Computed values

HISS predicts that V_O with 2 added F near the m-HfO2(001)/a-SiO2 interface (0.8 Å from interface 2, on the monoclinic HfO2 side) (remark: one site in one model; shallow levels aren't counted) has a stable charge across the gap of monoclinic HfO2 of 0.00 e.